compound & symmetry & case & functional & remark & e²Qq/h (¹⁴N) [MHz] & local spin population from Voronoi analysis [electrons] \\
\hline
wurtzite aluminium nitride & P63mc, #186 & (v_Al + Zr_Al) complex, charge +1, spin 3/2, about Cs symmetry, nucleus: N with 3 Al at 1.89 to 1.94 Å and 1 Zr at 2.93 Å, 3.55 Å from the atom with the most spin & r²SCAN on HSE06 geometries & the ground state is unsure & 4.91 & 0.773 \\